DFT results

orthorhombic Y2TiO5 (Pnma, no. 62), Cl replacing O (Cl_O), site 4c at 0.49 0.25 0.11 / r²SCAN with HSE06 band edges (remark: further charges may be stable) / zero-phonon transition energy for hole capture by the q = 0 defect 4.30 eV / lattice relaxation energy for hole capture by the 0 charge state 0.94 eV / average phonon energy ⟨ħω⟩ for hole trapping at a defect of charge 0 78 meV / lower bound on the Huang–Rhys factor S for hole capture in charge state 0 12.1 / classical hole capture barrier from the configuration coordinate diagram (initial charge 0) 3.01 eV / luminescence peak if a centre of charge 0 captures a hole radiatively 3.36 eV
fluorite CaF2, Na replacing Ca (Na_Ca) / HSE06 (remark: further charges may be stable) / ZPL position for electron capture by a center of charge 0 8.23 eV / Franck–Condon relaxation energy on electron trapping by the 0 charge state 3.40 eV / mean phonon energy ħω for electron capture at q = 0 55 meV / lower bound to the Huang-Rhys S factor for electron capture at a centre in charge state 0 61.6 / configuration-coordinate crossing-point barrier for electron capture by the 0 charge state 1.72 eV / peak emission energy Eem for electron capture at charge 0 (if radiative) 4.83 eV